Al1 B1 O4 Pb1 in Pnma, (100)-oriented surface, terminated by O (out of 3 O) over B, 2 O (out of 3 O) and O / r²SCAN / surface energy: 1.02 J/m2
Cd4Te2SeS in I-42m, (102) surface, ending in Cd4Te2SeS over Cd4Te2SeS / r2SCAN+rVV10 / surface energy: 0.40 J/m2
Cl7 Nb3 Se5 in P21/m, (100)-oriented surface, terminated by 2 Cl over Se, Nb and Se2Cl / r2SCAN+rVV10 / surface energy: 0.17 J/m2
Cr1 S6 Sc1 Y2 in P21/c, (111)-oriented surface, terminated by S over 3 S / r²SCAN / surface energy: 0.76 J/m2
BaSb3 in C2/m, (110) surface, ending in Sb over Ba / r2SCAN+rVV10 / surface energy: 0.67 J/m2
Mg2 S4 Se1 Zn3 in I-4m2, (100)-oriented surface, terminated by Mg2 S4 Se1 Zn3 over Mg2 S4 Se1 Zn3 / r²SCAN / surface energy: 0.55 J/m2
Pd2 Rh1 Te4 in C2/m, (20-1)-oriented surface, terminated by Te over Pd / r²SCAN / surface energy: 0.24 J/m2
Ca1 Cr1 O8 P2 in C2/m, (11-2)-oriented surface, terminated by O over O / r²SCAN / surface energy: 0.75 J/m2
Ag1 In1 Mg2 Se4 in I-42m, (101)-oriented surface, terminated by half a layer of Ag over Se / r2SCAN+rVV10 / surface energy: 0.62 J/m2
Ba1 Mo1 O4 in I41/amd, (101)-oriented surface, terminated by Ba over 2 O / r²SCAN / surface energy: 0.47 J/m2
Al3 Ga1 Sb4 in P-43m, (210)-oriented surface, terminated by half a layer of GaAl over 2 Sb / r2SCAN+rVV10 / surface energy: 0.96 J/m2
Ag2 Ge1 Mg1 Te4 in I-42m, (001)-oriented surface, terminated by half a layer of Ag over 2 Te / r2SCAN+rVV10 / surface energy: 0.35 J/m2
Ca1 O8 P2 Zn2 in P-1, (100)-oriented surface, terminated by 3 O over ZnO / r²SCAN / surface energy: 0.78 J/m2
B1 Nb5 Si3 in P63/mcm, (0001)-oriented surface, terminated by half a layer of Nb2B over Nb3Si3 / r²SCAN / surface energy: 2.43 J/m2
rock-salt PbSe in Fm-3m, (210)-oriented surface, terminated by half a layer of PbSe over PbSe / r2SCAN+rVV10 / surface energy: 0.49 J/m2
Pd1 Sn1 in Pnma, (001)-oriented surface, terminated by Sn over Pd / r²SCAN / surface energy: 1.04 J/m2
Co1 Mo1 P1 in Pnma, (210)-oriented surface, terminated by P over Mo / r²SCAN / surface energy: 2.04 J/m2
Ag5InF8 in C2/m, (001) surface, ending in half a plane of Ag over F / r²SCAN / surface energy: 0.35 J/m2
trigonal SbI3, (10-14)-oriented surface, terminated by half a layer of I over SbI2 / r2SCAN+rVV10 / surface energy: 0.18 J/m2
Ca2 Sb1 in I4/mmm, (101)-oriented surface, terminated by half a layer of Ca over Ca and Sb / r2SCAN+rVV10 / surface energy: 0.76 J/m2
N2 Sr2 Zn1 in I4/mmm, (001)-oriented surface, terminated by Sr over N / r²SCAN (remark: The ionisation energy lies outside the usual range, so it may be wrong) / surface energy: 0.81 J/m2
BaCuAgSb2 in P4/nmm, (001) surface, ending in half a plane of Ag over Sb / r2SCAN+rVV10 / surface energy: 1.03 J/m2
Ti2SnC MAX phase in P63/mmc, (10-10)-oriented surface, terminated by Sn (out of Ti2Sn) over 2 Ti (out of Ti2Sn) and 2 C / r²SCAN / surface energy: 1.56 J/m2
Cu1 Rh4 Sc3 in R-3m, (10-11)-oriented surface, terminated by half a layer of Cu over Rh / r²SCAN / surface energy: 2.01 J/m2
Ag1 Bi1 O3 in R-3, (01-12)-oriented surface, terminated by O over O and Ag / r²SCAN / surface energy: 0.62 J/m2
B4 Rh1 Y1 in Pbam, (100)-oriented surface, terminated by B over B and YRhB / r²SCAN / surface energy: 2.81 J/m2
Bi4 Mg1 O8 in P-1, (001)-oriented surface, terminated by half a layer of Bi over Bi and O / r²SCAN / surface energy: 0.37 J/m2
Bi3AsTe3 in P21/m, (101) surface, ending in Bi over AsTe3 / r2SCAN+rVV10 / surface energy: 0.26 J/m2
mawbyite (PbFe2(AsO4)2(OH)2), (001)-oriented surface, terminated by half a layer of PbO2 over As / r2SCAN+U / surface energy: 0.40 J/m2
Ge1 Ni1 Pd1 in P4/nmm, (100)-oriented surface, terminated by half a layer of Ge1 Ni1 Pd1 over Ge1 Ni1 Pd1 / r²SCAN / surface energy: 1.70 J/m2
Nb2 O5 in C2, (001)-oriented surface, terminated by O over Nb / r²SCAN / surface energy: 0.42 J/m2
beta-K2CrO4, (001)-oriented surface, terminated by K over 2 O / r²SCAN / surface energy: 0.27 J/m2